DFT (PBEsol) gives an isolated Rh adatom on Rh(111) with in-surface In at a concentration of 1/4 ML (remark: the added element's arrangement is assumed) a distance to the nearest Rh atom (at the easiest hop's saddle) of 2.32 Å, a height above the clean surface's outermost atom (at the easiest hop's saddle) of 1.54 Å, a Bader charge (at the easiest hop's saddle) of -0.13 e and a magnitude of its Hirshfeld spin moment (at the easiest hop's saddle) of 0.00 μB.